{"formula": "α-cristobalite SiO2(101) terminated by 4.9 non-geminal single silanol groups per nm²", "case": "reaction O-Sn(NMe2)3* + O3 → O-Sn(NMe2)2(NMeCH2-OOOH)* (oxidant's insertion; following O-H* + Sn(NMe2)4 → O-Sn(NMe2)3* + HNMe2; the grafted Sn is bonded to one O of the surface), A = 1.63 nm² per surface cell", "xc": "RPBE//r2SCAN+rVV10", "remark": "not checked against measurements; a higher saddle may lie on the way; a lower path may exist; one determinant describes ozone poorly", "ETS relative to separated reactants [eV]": -0.01, "reverse barrier from an intermediate [eV]": 1.57}